DFT-r2SCAN gives PtCrPaO6 (P-31c) a Bader partial charge averaged over Pt sites of 1.53 e, a Bader partial charge averaged over Cr sites of 1.93 e, a Bader partial charge averaged over Pa sites of 2.94 e and a Bader partial charge averaged over O sites of -1.07 e.
DFT-r2SCAN gives Ni14MoMg (P4/mmm) a Bader partial charge averaged over Mg sites of 1.60 e, a Bader partial charge averaged over Mo sites of 0.72 e and a Bader partial charge averaged over Ni sites of -0.17 e.